First-principles data

Compound & Case & Theory & Remark & Charge state of lowest formation energy for E$_F$ from E$_v$ to E$_c$ of 4H-SiC [e] \\
\hline
Si dangling bond (backed by two C and one N) with added H near the interface of nitrided SiO2 on 4H-SiC(11-20) & 0.7 Å into the 4H-SiC from interface 1 & HSE06 hybrid DFT & one site in one model; shallow levels aren't counted; a lower structure may be missing & 0.00 \\